Calculated properties

Crystal	Space group	System	Functional	net spin magnetisation per cell [Bohr magnetons]	Largest local spin magnetic moment μ_spin [Bohr magnetons]
Zr2TiSiO8	Cmm2	Bi substituting for Zr (site 1 of 2), 1 in 8	PBEsol	1	0.141